Within HSE06, C on O's site next to S on O's site in monoclinic HfO2 (P21/c) (remark: C_O–S_O(+4) may not be converged; a level of C_O–S_O may be missing) is found to have a magnetic moment (q = +4) of 0 μB.

Al incorporated on the Si sublattice paired with a vacant O site (AlSi–VO) in alpha-quartz silicon dioxide (P3221, trigonal) was studied in HSE06, where its magnetic moment (q = +1) equals 0 μB and its magnetic moment (q = -1) equals 0 μB.

Within HSE06, B on C's site next to Be on Si's site in 4H-SiC (P63mc) (remark: B_C–Be_Si(+3) can rearrange into a lower defect; B_C–Be_Si can rearrange into a lower defect) is found to have a magnetic moment (q = +3) of 0 μB.

Hf incorporated on the Al sublattice paired with Si incorporated on the Al sublattice (HfAl–SiAl) in theta-aluminum oxide was studied in HSE06, where its magnetic moment (q = +2) equals 0 μB, its magnetic moment (q = 0) equals 0 μB, its magnetic moment (q = -1) equals 1 μB and its magnetic moment (q = -2) equals 0 μB.

Within HSE06, La on Hf's site in HfSiO4 (I41/amd) is found to have a magnetic moment (q = +1) of 2 μB, a magnetic moment (q = 0) of 1 μB and a magnetic moment (q = -1) of 0 μB.

Mg incorporated on the Ga sublattice paired with S incorporated on the As sublattice (MgGa–SAs) in zinc-blende gallium(III) arsenide was studied in HSE06, where its magnetic moment (q = 0) equals 0 μB.

Within HSE06, Sr on Zr's site next to Y on Zr's site in monoclinic ZrO2 (P21/c) (remark: the host may rearrange around Sr_Zr–Y_Zr(-1)) is found to have a magnetic moment (q = -1) of 0 μB.

Hf incorporated on the Al sublattice paired with the N self-interstitial (Hf_Al–N_i) in wurtzite aluminum nitride (P63mc, hexagonal) was studied in HSE06 (remark: another spin is within 0.1 eV), where its magnetic moment (q = +2) equals 2 μB.

Within HSE06, Pt on Si's site next to interstitial C in diamond cubic Si (Fd-3m) (remark: Pt_Si–C_i can rearrange into a lower defect) is found to have a magnetic moment (q = +1) of 1 μB and a magnetic moment (q = -1) of 1 μB.

As on Ge's site next to Sb on Ge's site in diamond-cubic Ge (Fd-3m) was studied in HSE06, where its magnetic moment (q = +2) equals 0 μB and its magnetic moment (q = 0) equals 0 μB.

Within HSE06, Si incorporated on the Ga sublattice (SiGa) in wurtzite gallium(III) nitride (P63mc, hexagonal) is found to have a magnetic moment (q = +1) of 0 μB.

La incorporated on the Hf sublattice paired with Si incorporated on the Hf sublattice (LaHf–SiHf) in ordered Hf0.5Zr0.5O2 (Pc, monoclinic) (atomically ordered alloy) was studied in HSE06 (remark: the host may rearrange around La_Hf–Si_Hf(+2)), where its magnetic moment (q = +2) equals 3 μB.

Within HSE06, Mo incorporated on the In sublattice paired with Sn incorporated on the In sublattice (MoIn–SnIn) in bixbyite indium(III) oxide (Ia-3, cubic) is found to have a magnetic moment (q = +4) of 0 μB, a magnetic moment (q = +3) of 1 μB and a magnetic moment (q = +2) of 2 μB.